Computed values

An O atom (bonded to 1 In, 1 Ga and 1 Zn at 1.85 to 2.13 Å) in a-InGaZnO (In:Ga:Zn = 1:2:1) (defect-free, quenched sample 2) was studied in r2SCAN with semicore states (remark: such values missed their lab check; a learned potential made the glass), where its ¹⁷O quadrupole coupling C_Q (eQV_zz/h) equals 4.33 MHz. gaseous ZrF4(NH3)⁺ (doublet, in loosely held pieces, cation of: amminetetrafluorozirconium) was studied in ωB97X-D3(BJ), where its Zr partial atomic charge (Hirshfeld) equals 1.13 e, its charge on each fluorine atom by Hirshfeld partitioning equals -0.23 e, its Hirshfeld spin population ρ_spin(Zr) equals 0.00 and its Hirshfeld spin population per F atom equals 0.00. Within PBEsol ΔSCF on r2SCAN+rVV10 geometries, a Zr atom (bonded to 4 N, and to 3 Co of the surface) of intact adsorbed Zr(NMe2)4 on adsorbate-free (111) surface of CoSi₂ with Si/Co/Si as its top three atomic layers (coverage 0.91 per nm²) (remark: its lab check passed, but had no case like this; its calibration, in a metal, may not carry over; less sure for a transition metal in a compound) is found to have a Zr 3d5/2 BE (vs. E_F, one-point calibration to experiment) of 180.30 eV. gaseous ZrCl3(StBu)⁺ (doublet, cation of: (tert-butanethiolato)trichlorozirconium) was studied in ωB97X-D3(BJ), where its zero-point vibrational energy equals 3.473 eV. Within HSE06 ΔSCF on r2SCAN+rVV10 geometries, an O atom (in C9H21O6Ti; bonded to H and O; donating an H bond to O) of the adsorbed product of the step O-Ti(OiPr)3* + O3 → O-Ti(OiPr)2(OCMe2-OOOH)* (earlier: Ti(OiPr)4 binds at O-H and loses OiPr as iPrOH) on (001)-oriented anatase TiO₂ after surface hydroxylation (4.7 × 10¹⁴ terminal OH groups/cm²) (coverage 0.78 per nm²) (remark: not checked against measurements; the real surface's full reconstruction is left out; the product may have lower forms; less sure, as electrons probably drifted into a level that the hole pulls down) is found to have an O 1s core-electron binding energy shift (ΔCEBE) relative to O bound to O in an isolated O₃ molecule of -2.60 eV. Within PBE0-D3(BJ)//ωB97X-D3(BJ), the gas-phase reaction MoCl5 + cyclo[OSiH2OSiH2] → Mo(OSiH2OSiH2Cl)Cl4 (second reactant: a molecular model of a siloxane ring of two Si; surface modeled: silica) (remark: not checked against measurements) is found to have a ΔH_r(T = 298 K) of -157.2 kJ/mol. w-GaN:Lu with Lu at 8.33% of cation sites ((0001) film at -3% biaxial strain, one quasi-random Ga44Lu4N48 cell, single domain) was studied in r²SCAN (remark: not checked against measurements), where its elastic modulus C11 equals 370 GPa, its elastic modulus C12 equals 170 GPa, its elastic modulus C13 equals 119 GPa, its elastic modulus C33 equals 404 GPa and its elastic modulus C44 equals 79 GPa. tetragonal (P42/nmc) Hf0.5Zr0.5O2 with uncompensated vacancies on 1.56% of the O sites (clamped to the polar phase's (111) plane at 0% biaxial strain, in its own lowest orientation, one quasi-random Hf16Zr16O63 cell) was studied in PBEsol (remark: the same calculation in r2SCAN+rVV10 missed its lab check), where its average clamped static dielectric constant equals 64.5, its static κ normal to the film at fixed strain, fourfold axis about 55° off the film normal equals 69.1, its smallest principal component of the clamped static dielectric tensor equals 18.9, its intermediate principal value of the clamped static dielectric tensor equals 77.1 and its ε_max^S (static, largest principal value) equals 97.3. HF-mediated Si–N bond cleavage in the Si(NHSiH₃)(NH₂)₂-NHSiH₃ cluster model of SiN_x in water (3 further explicit waters, etchant at 1 mol/L, associative path) was studied in LC-ωPBE-D3(BJ)/SMD//B3LYP-D4 (remark: this method missed its lab check; in ωB97M-V/SMD it lies below a neighboring minimum, so is no barrier from that side), where its TS2 free energy vs. free reactants (2 H transfers, 25 °C) equals 12.0 kJ/mol, its ΔG(separated reactants → H-transfer TS3) at 25 °C equals 15.8 kJ/mol and its fourth transition-state free energy with respect to infinitely separated reactants (silicon–nitrogen bond cleavage, 25 °C) equals -1.3 kJ/mol. Within r2SCAN with half a core hole, an O atom (neighbours Zn at 1.94 Å (which has 4 O), In at 2.14 Å (6 O), In at 2.22 Å (5 O), Ga at 2.24 Å (5 O)) in a-InGaZnO (In:Ga:Zn = 2:2:1) (defect-free, quenched sample 1, 1 eV broadening, energy scale calibrated to ZnO's measured peak) (remark: such values missed their lab check; a learned potential made the glass) is found to have a X-ray absorption onset E_onset at the O K edge (0.25 Mb criterion) of 531.54 eV, a normalized first moment of the O K-edge XAS spectrum over 528–548 eV of 538.42 eV, an O K-edge XAS peak position (1st of 4 peaks) of 533.5 eV, a position of the 2nd of 4 oxygen K-edge absorption peaks of 537.4 eV, a position of the 3rd of 4 oxygen K-edge X-ray absorption peaks of 539.5 eV and a position of the 4th of 4 absorption peaks at the O K edge of 544.0 eV. Within rev-vdW-DF2, substitutional As at the Si site 0.3 Å below the Ni/Si-terminated NiSi(111) surface (axes b < a < c) is found to have an As height above the topmost atoms of the clean surface of -0.03 Å, a shift of As from its lattice site of 0.26 Å, a closest arsenic–nickel contact distance of 2.31 Å, a closest arsenic–silicon contact distance of 2.65 Å, a net charge on arsenic (Bader partitioning) of -0.13 e and a largest atomic displacement in the host lattice of 0.09 Å. Within r2SCAN with spin–orbit coupling + Boltzmann transport with a constant mean free path, zirconium cobalt boride (ZrCo₃B₂) (R3̄m, rhombohedral) (r2SCAN structure) (remark: the same calculation in r2SCAN missed its lab check; so anisotropic that a polycrystal's value can lie far from the mean) is found to have a low-field Hall coefficient R_0 for H ∥ a at T = 295 K of 4.00 ×10⁻¹⁰ m³/C, an ordinary Hall coefficient R_0 in the low-field limit (T = 295 K, H ∥ c, negative for electrons) of -3.71 ×10⁻¹⁰ m³/C and an orientationally averaged weak-field ordinary Hall coefficient at 295 K of 1.43 ×10⁻¹⁰ m³/C. Within RPBE//rev-vdW-DF2, the reaction CpH* → (Cp)* + H* on Si-terminated PtSi(011) (axes b < a < c) (remark: a much lower path may exist) is found to have a barrier height from the adsorbed reactant to the transition state of 1.39 eV and a transition-state energy referenced to the vapor-phase reactant of 0.21 eV. Within rev-vdW-DF2, loss of one O atom from adsorbed MoO₂I to the surface, forming MoOI* and O*, on Si-terminated Mo₃Si(110) is found to have a transition-state Mo–O bond length for the bond being broken of 2.49 Å, an imaginary frequency of the transition state (magnitude, rigid slab) of 163 cm⁻¹, a total net Bader charge of the adsorbed species in the TS geometry of -2.39 e and a ZPE correction to E_a,fwd of -0.03 eV. Within r²SCAN, a P_{In} center in indium nitride is found to have a net atomic charge of P from Bader analysis, defect charge state +2 of 3.35 e. w-AlN:In with In at 8.33% of cation sites ((0001) film at 0% biaxial strain, one quasi-random Al44In4N48 cell) was studied in r2SCAN+rVV10 (remark: this method missed its lab check), where its square of the thickness-mode electromechanical coupling factor k_t equals 6.3 %. Si₃Ge:As (P-4m2, 4.17% of Si sites, [As] = 1.5×10²¹ cm⁻³) (ordered alloy, periodic array of neutral dopants, site beside 2 Si and 2 Ge, at the undoped r2SCAN lattice, site symmetry mm2, no spin-orbit coupling) was studied in r²SCAN (remark: the same calculation in HSE06 missed its lab check; another form is close in energy, and other methods may prefer it), where its optical mass for the same number of electrons added to the frozen bands of the undoped host equals 0.461 m0 and its rigid-band unscreened plasma energy of the pristine host at equal electron density equals 2.12 eV. Within transition-state theory on r2SCAN+rVV10, the reaction Si-H* + HfCl4 → Si-HfCl3* + HCl (ligand exchange on a hydrogen-ended surface) on Si(110) terminated by one H atom per outermost Si atom (1.25 nm² cell) (remark: not checked against measurements) is found to have a base-10 logarithm of the per-site rate (s⁻¹, per free site) of barrier crossing from the gas at 1 Torr and 100 °C of -22.4, a base-10 logarithm of the per-site rate (s⁻¹, per free site) of barrier crossing from the gas at 1 Torr and 200 °C of -17.3, a base-10 logarithm of the per-site rate (s⁻¹, per free site) of barrier crossing from the gas at 1 Torr and 300 °C of -13.9, a base-10 logarithm of the per-site rate (s⁻¹, per free site) of barrier crossing from the gas at 1 Torr and 400 °C of -11.5, a common logarithm of the rate constant in s⁻¹ for the adsorbed reactant to cross the barrier at 100 °C of -15.1 and a common logarithm of the rate constant in s⁻¹ for the adsorbed reactant to cross the barrier at 200 °C of -9.1. interstitial F in amorphous InGaZnO4 (cooled at 3 K/ps) (at a site where it rests at charge -1 as a fluoride ion, with F bonded to Zn at 1.96 Å, Zn at 2.02 Å, Ga at 2.28 Å, Fermi level at the conduction band minimum, against ½F2) was studied in DD-PBE0 (remark: a learned potential made the glass; not checked against measurements; one site in one model; includes a lasting rearrangement of the glass), where its formation energy of the defect in the -1 charge state equals -3.05 eV. aqueous Si-N acid hydrolysis of Si(NH₂)₂F-NHSiH₃ (SiN cluster model) with H₃O⁺ (no further explicit waters, etchant at 1 mol/L, associative path) was studied in ωB97M-V/SMD//B3LYP-D4 (remark: this method missed its lab check; the change with temperature is unreliable; probably overstates the barrier, as another protonated group would leave first; a lower path may exist; with so few waters the separated reactants lie too high, so the etchant seems too reactive; ωB97M-V's Si-N barriers are far below those from measured etch rates), where its ΔG‡ at 80 °C (maximum rise in G from the reactants or any prior minimum) equals 132.7 kJ/mol, its log10 of the Eyring rate constant per bond (s⁻¹) at 80 °C and 1 M etchant equals -6.8, its ΔG‡ at 160 °C (maximum rise in G from the reactants or any prior minimum) equals 133.4 kJ/mol and its log10 of the Eyring rate constant per bond (s⁻¹) at 160 °C and 1 M etchant equals -3.1. Within rev-vdW-DF2, an ordered monolayer of the carboxylic acid C13H10O2 (R-COOH → RCOO* + ½ H2, R = biphenyl-4-yl) on bare TiN(100) (3.74 molecules per nm², 1 per cell) (remark: not checked against measurements) is found to have a reaction energy per molecule relative to the uncoated surface and gas-phase molecules (negative = favorable) of -2.86 eV, a reaction energy per unit area relative to the uncoated surface and gas-phase molecules (negative = favorable) of -10.7 eV/nm² and a work function of the bare surface of 3.20 eV. a rutile TiO₂/ZrO₂ (100) superlattice (2 and 1 cation planes in turn, stress-free, space group Pnn2, the ideal rutile cell's axes, single domain at 0 K and fixed strain) was studied in PBEsol (remark: the same calculation in r2SCAN+rVV10 missed its lab check; the rutile cell can't hold a distortion that may lower it; the cell is polar, so this may be a frozen ferroelectric's response; undoped rutile TiO2 comes out much too soft), where its relative permittivity perpendicular to the layers, evaluated between ±1 MV/cm equals 58.6, its out-of-plane polarisation induced by a field of 1 MV/cm equals 5.10 μC cm⁻² and its dielectric energy density under a field of 1 MV/cm applied normal to the layers equals 2.55 J/cm³. Within PBE0-D3(BJ), the gas-phase reaction CaEt2 → CaEt + Et is found to have a Ca-C bond length to the leaving ligand in the reactant of 2.344 Å, a summed Wiberg-Mayer bond order to the departing ligand of 0.42, a k_rel (relaxed force constant) of the bond undergoing dissociation of 116 N/m, a QTAIM charge of the leaving ligand in the reactant of -0.74 e and a D_e to unrelaxed fragments of 216 kJ/mol. Tricarbonyl(trimethylenemethane)ruthenium adsorbed on a full inhibitor layer of butylphosphonic acid (bound by BuPO3H2 + OH* → PC4H10O3* + H2O; 3.3 per nm²), less one molecule per cell, on amorphous HfO₂ with 6.7 OH/nm² (1.19 nm² cell) was studied in transition-state theory on HSE06-D3(BJ)//r2SCAN+rVV10 (remark: not checked against measurements; one patch of a glass that a learned potential made; with estimated vibrations), where its activation energy for molecular desorption from the Arrhenius equation at 250 °C equals 0.85 eV, its log10 of the rate constant for non-dissociative desorption in s⁻¹ at 150 °C equals 7.4, its log10 of the rate constant for non-dissociative desorption in s⁻¹ at 250 °C equals 9.4 and its log10 of the rate constant for non-dissociative desorption in s⁻¹ at 350 °C equals 10.7.